Computed values

Task: estimate the HSE06-D3(BJ)//r2SCAN+rVV10 result for the reaction O-H* + Si(NCO)4 → O-Si(NCO)3* + HNCO on amorphous SiO2 with 4.1 OH per nm² (1.45 nm² cell) (remark: r2SCAN+rVV10 missed its lab check on barriers; one patch of a glass that a learned potential made; the adsorbed and transition states count from slightly different forms of the surface; the slab has a lower form).
Answer: energy barrier with respect to the adsorbed state 1.44 eV

Q: What does ωB97M-V//r2SCAN+rVV10 with a CCSD(T) cluster correction give for the etch step (*Si)SiCl3 → *SiCl + SiCl2(g) (SiCl2 leaving; once the site has reacted with 2 Cl2) on (2×1)-reconstructed Si(100) carrying one Cl on every dimer atom (in-plane supercell area: 1.18 nm2) (remark: r2SCAN+rVV10 missed its lab check on barriers; includes the strain of a crowded layer)?
A: The activation energy is 1.09 eV, the barrier for the reverse step, starting from the adsorbed products is 0.37 eV and the highest overall barrier between any state and a later state, with the desorption step counted is 1.09 eV.